| Crystal | Space group | Method | Result |
|---|---|---|---|
| CuF9Hg2Rb3 | C2/m | DFT (r2SCAN) | formation energy from the elements -2.2 eV per atom |
| P5UY4 | Immm | DFT (r2SCAN) | (ρλ)_max (worst transport axis) 87.5 ×10⁻¹⁶ Ω m² |
| Zr3PN | Cmcm | DFT (r2SCAN) | average Zr Bader charge 1.31 e; average P Bader charge -2.01 e; average N Bader charge -1.93 e |
| Au3CuSr2Zn4 | P-4m2 | DFT (r2SCAN) | R(450 nm) 71 %; R(550 nm) 71 %; R(633 nm) 72 %; R(650 nm) 73 % |